Simulation summary

[r²SCAN+rVV10] anatase-type TiO2 with O-site co-doping by 1 N and 1 F per 16 formula units, lowest arrangement found, stress-free, space group Pmm2 (remark: not checked against measurements): shortest lattice constant = 3.775 Å, middle lattice constant = 3.792 Å, longest lattice constant = 9.530 Å, volume per formula unit = 34.11 Å³, largest displacement from an ideal site = 0.13 Å
[r²SCAN+rVV10] ilmenite SrZrO3, stress-free, space group R-3 (remark: not checked against measurements; the ilmenite-type cell's phonons weren't tested): shortest lattice constant = 5.679 Å, middle lattice constant = 5.679 Å, longest lattice constant = 15.945 Å, volume per formula unit = 74.23 Å³, largest displacement from an ideal site = 0.10 Å
[r²SCAN+rVV10] Al-doped anatase TiO2 with 4 Al substituting for Ti and 2 oxygen vacancies per 8 formula units, lowest arrangement found, stress-free, space group P1 (remark: not checked against measurements; the anatase cell is probably only metastable; the anatase cell is partly reconstructed): shortest lattice constant = 3.364 Å, middle lattice constant = 3.694 Å, longest lattice constant = 10.268 Å, volume per formula unit = 30.55 Å³, largest displacement from an ideal site = 1.20 Å
[r²SCAN+rVV10] anatase TiO2 with 1 Lu for Ti and 1 F for O in 8 formula units, lowest arrangement found, stress-free, space group Cmm2 (remark: not checked against measurements): shortest lattice constant = 3.778 Å, middle lattice constant = 3.821 Å, longest lattice constant = 9.889 Å, volume per formula unit = 35.69 Å³, largest displacement from an ideal site = 0.56 Å
[r²SCAN+rVV10] anatase-type TiO2 with Ti-site co-doping by 1 Zn and 1 W per 8 formula units, lowest arrangement found, stress-free, space group P-42m (remark: not checked against measurements): shortest lattice constant = 3.780 Å, middle lattice constant = 3.780 Å, longest lattice constant = 9.697 Å, volume per formula unit = 34.64 Å³, largest displacement from an ideal site = 0.10 Å
[r²SCAN+rVV10] α-PbO2-type TiO2 with 7 Ge for Ti in 8 formula units, one quasi-random cell, stress-free, space group C2 (remark: not checked against measurements; the α-PbO2-type cell's phonons weren't tested): shortest lattice constant = 4.345 Å, middle lattice constant = 4.785 Å, longest lattice constant = 5.340 Å, volume per formula unit = 27.75 Å³, largest displacement from an ideal site = 0.09 Å
[r²SCAN+rVV10] α-PbO2-type TiO2 with 1 Zn for Ti and 1 O vacancy in 12 formula units, lowest arrangement found, stress-free, space group P1 (remark: not checked against measurements; the α-PbO2-type cell's phonons weren't tested): shortest lattice constant = 4.527 Å, middle lattice constant = 4.917 Å, longest lattice constant = 5.514 Å, volume per formula unit = 30.69 Å³, largest displacement from an ideal site = 0.28 Å
[r²SCAN+rVV10] brookite TiO2 with 2 Ga for Ti and 1 O vacancy in 16 formula units, lowest arrangement found, stress-free, space group P1 (remark: not checked against measurements; the brookite cell's phonons weren't tested): shortest lattice constant = 5.133 Å, middle lattice constant = 5.438 Å, longest lattice constant = 9.169 Å, volume per formula unit = 31.99 Å³, largest displacement from an ideal site = 0.27 Å
[r²SCAN+rVV10] TiO2 (brookite, 1 Sn in place of Ti per 16 f.u. cell), stress-free, space group P1 (remark: not checked against measurements; the brookite cell's phonons weren't tested): shortest lattice constant = 5.150 Å, middle lattice constant = 5.458 Å, longest lattice constant = 9.198 Å, volume per formula unit = 32.31 Å³, largest displacement from an ideal site = 0.11 Å